Simulation summary

vdW-DF2 predicts that a (11-20) film of TiZnGa (about 8 Å thick, with Al for the outermost Ga) has a DOS within ~0.2 eV of EF of 0.754 states/eV per atom.
GGA-PBEsol gives ThCr2Si2-type TbFe2Ge2(100) (7.9 Å slab) a nearest-neighbor distance averaged over all atoms of 2.424 Å, a film thickness (nucleus to nucleus) of 6.594 Å and a minimum nearest-neighbour distance of 2.311 Å.